DFT results

At the DFT-LDA level, a (0001)-oriented film of Mg3YCu3 (film thickness ~9 Å, plane indexed on the ordered lattice) shows a density of states within about 0.2 eV of the Fermi level of 0.574 states/eV per atom.

According to GGA-PBEsol, C49 zirconium disilicide has a density of states within about 0.2 eV of the Fermi level of 0.230 states/eV per atom.

At the HSE level, TaSn2(0001) [P6_422, no. 181] (thickness t = 9.8 Å) shows a density of states within about 0.2 eV of the Fermi level of 0.756 states/eV per atom.

At the optB88-vdW level, Ag3In(100) [I4/mmm, no. 139] (thickness t = 6.2 Å) shows a density of states within about 0.2 eV of the Fermi level of 0.297 states/eV per atom.

At the GGA-PBEsol level, the (10-11) surface of La4InGa2 [R-3m] (4.5 Å film) shows a density of states within about 0.2 eV of the Fermi level of 1.392 states/eV per atom.

According to r²SCAN, the (001) surface of Ba8AuIn2 [C2/m] (15.1 Å film) has a density of states within about 0.2 eV of the Fermi level of 1.047 states/eV per atom.

At the GGA-PBEsol level, the (101) surface of AuCu8 [I4/mmm] (9.9 Å film) shows a density of states within about 0.2 eV of the Fermi level of 0.330 states/eV per atom.

At the vdW-DF2 level, Y3Bi2S(11-20) [P-3m1, no. 164] (thickness t = 8.4 Å) shows a density of states within about 0.2 eV of the Fermi level of 0.394 states/eV per atom.

According to r²SCAN, the (001) surface of Ca4PtAu [C2/c] (8.2 Å film) has a density of states within about 0.2 eV of the Fermi level of 0.600 states/eV per atom.

According to HSE, Hf3Zr3GaSb2(10-10) [P-62m, no. 189] (thickness t = 13.0 Å) has a density of states within about 0.2 eV of the Fermi level of 0.670 states/eV per atom.

At the HSE level, the (110) surface of Ta5Mo [P4/mmm] (4.6 Å film) shows a density of states within about 0.2 eV of the Fermi level of 1.031 states/eV per atom.

At the GGA-PBEsol level, cementite-type Cr3C(010) (thickness t = 13.2 Å) shows a density of states within about 0.2 eV of the Fermi level of 0.950 states/eV per atom.

At the r²SCAN level, Ti4Co5Cu(101) [P4/mmm, no. 123] (thickness t = 8.7 Å) (remark: doubtful) shows a density of states within about 0.2 eV of the Fermi level of 0.545 states/eV per atom, a spin polarisation near the Fermi level of 11.29 % and a largest spin moment on one atom of 1.610 μB.

According to r²SCAN, Mg4AgCu(100) [I422, no. 97] (thickness t = 13.0 Å) has a density of states within about 0.2 eV of the Fermi level of 0.430 states/eV per atom.

According to HSE, Au5Cu4Ge(110) [P4/mmm, no. 123] (thickness t = 6.6 Å) (remark: doubtful) has a density of states within about 0.2 eV of the Fermi level of 0.248 states/eV per atom.

According to HSE12s, a (110)-oriented film of Fe2CuAl3 (~8 Å thick, outermost Cu replaced by Ag) has a density of states within about 0.2 eV of the Fermi level of 0.188 states/eV per atom, a spin polarisation near the Fermi level of -14.14 % and a largest spin moment on one atom of 3.044 μB.

At the r2SCAN+rVV10 level, NbCoSi(001) [P4/nmm, no. 129] (thickness t = 6.2 Å) shows a density of states within about 0.2 eV of the Fermi level of 0.621 states/eV per atom.

At the HSE level, Nb3Ru4Al(110) [P4/mmm, no. 123] (thickness t = 6.5 Å) shows a density of states within about 0.2 eV of the Fermi level of 0.520 states/eV per atom.

At the GGA-PBEsol level, Rh3Zn2Al(010) [Cmmm, no. 65] (thickness t = 6.3 Å) shows a density of states within about 0.2 eV of the Fermi level of 0.655 states/eV per atom.

According to SCAN+rVV10, Ba4Au3 [R-3m, no. 166] has a density of states within about 0.2 eV of the Fermi level of 0.785 states/eV per atom.

According to rev-vdW-DF2, HfZrCTe(11-20) [P-3m1, no. 164] (thickness t = 7.0 Å) has a density of states within about 0.2 eV of the Fermi level of 0.643 states/eV per atom.

At the HSE level, LaPdNiSb2(100) [P4/nmm, no. 129] (thickness t = 4.6 Å) shows a density of states within about 0.2 eV of the Fermi level of 0.385 states/eV per atom.

According to HSE, a (010) film of TaWMo2 (about 9 Å thick (on the ordered crystal's own axes)) has a density of states within about 0.2 eV of the Fermi level of 0.564 states/eV per atom.

According to DFT-LDA, Y2Cu2Ga(010) [C2/c, no. 15] (thickness t = 5.4 Å) has a density of states within about 0.2 eV of the Fermi level of 0.968 states/eV per atom.